With r²SCAN, we obtain for SrCu3 (R-3m) an a-axis lattice constant of 4.172 Å, a c of 15.73 Å, a density of 5.846 g/cm^3 and a mean nearest-neighbor separation of 2.572 Å.

Calculations on Rb2TiCl4Br2 (I4/mmm) (+2.4% biaxial strain in the (001) plane) with r²SCAN yield an energy relative to the unstrained structure of 1.980 meV atom⁻¹ and an average in-plane stress (σxx + σyy)/2 (tensile > 0) of 0.422 GPa.